DFT results

PBE run on wurtzite indium(III) antimonide(10-10) surface (space group P63mc), film 12.2 angstroms in thickness finished: ionization potential = 4.54 eV [lab value: InSb (F-43m): ionisation energy = 4.8 eV (photoemission threshold)]